crystal, symmetry, method, remark, net spin moment [Bohr magnetons per atom]
Cd2PCl, "P-4m2, #115", r2SCAN+rVV10, -, 0.00
MnFe3Rh4O12, "P-6m2, #187", r2SCAN+U, -, 0.00
WN, "Pm-3m, #221", r2SCAN, -, 0.00
MgCN2, "Pnma, #62", r2SCAN+rVV10, -, 0.00
RbLi3TiS4, "R3m, #160", HSEsol, -, 0.00
CaMgO2, "P4/nmm, #129", r2SCAN, -, 0.00
HfNi4As4, "P-6m2, #187", r2SCAN+rVV10, -, 0.00
Cs2K3Ti2F13, Cm, r2SCAN, -, 0.00
SnNb2O5, P1, r2SCAN+rVV10, -, 0.00
Mn3FeAl11, P1, r2SCAN, -, 0.18
IrAsO5, "P-1, #2", r2SCAN+rVV10, -, 0.00
Y3Rh2Sb3, "C2/m, #12", r2SCAN, -, 0.00
FeInHf2O6, "Pc, #7", r2SCAN+U, -, 0.00
Rh2Al2Bi, "Pmma, #51", r2SCAN+rVV10, -, 0.00
Ca2Fe2TaN5, "Pca21, #29", r2SCAN, -, 0.00
ZnSc2S4, "Pnma, #62", r2SCAN, -, 0.00
V3In2Sn5, "C2/m, #12", r2SCAN, the magnetic order is undecided, 0.10
NaCa6Mn7Te14, "R-3, #148", r2SCAN, the magnetic order is undecided, 1.21
Fe2O(AsO4), "C2/m, #12", r2SCAN+U, -, 0.00
AlPO4, "P21, #4", r2SCAN0, -, 0.00
LiSrP, "F-43m, #216", r2SCAN, -, 0.00
Mg3B18C2, R-3m, r2SCAN, -, 0.00
Fe2Ti8O19, P-1, r2SCAN+U, -, 0.00
MnNiAl, I4mm, r2SCAN, -, 0.00
Ti4MnGa3, "P4/mmm, #123", r2SCAN, -, 0.04
Au5SbS4, "P21, #4", r2SCAN+rVV10, -, 0.00
CrO(PO4), Pnma, r2SCAN+U, -, 0.00
MnAl3PS4, P3m1, r2SCAN+rVV10, -, 0.00
GaP3N6, P6/mmm, r2SCAN+rVV10, -, 0.00
AlGeBi, "Cc, #9", r2SCAN+rVV10, -, 0.00
ZnScInSe4, "Imma, #74", r2SCAN+rVV10, -, 0.00
MgTiNb2, "P63/mmc, #194", r2SCAN, the magnetic order is undecided, 0.00